First-principles data

| Compound | System | Method | Remark | Result |
|---|---|---|---|---|
| atomic N on the Cu(111) surface | the most weakly bound atom of an adsorbed layer of 9.9 N atoms/nm² (5 per cell), with the others left on the surface, most stable site | rev-vdW-DF2 | the layer reconstructs the surface, and other reconstructions may be lower; metastable, as a structure with two adatoms bonded lies lower | height of N above the clean surface's top atoms 1.11 Å; distance from N to the nearest Cu 1.80 Å; distance from N to the nearest other N of the layer 2.88 Å; Bader charge of N -0.72 e |
| rutile (titanium(IV) oxide) | Tc replacing Ti (TcTi), charge +2, spin 1/2, about C2 symmetry, nucleus: O with 1 Tc at 1.74 Å and 2 Ti at 2.20 Å, 1.74 Å from the atom with the most spin | HSE06 hybrid DFT | - | principal ¹⁷O hyperfine value (smallest in size) 0.01 MHz; principal ¹⁷O hyperfine value (middle in size) 3.02 MHz; principal ¹⁷O hyperfine value (largest in size) 9.51 MHz; core-polarization part of the isotropic ¹⁷O hyperfine coupling -5.96 MHz |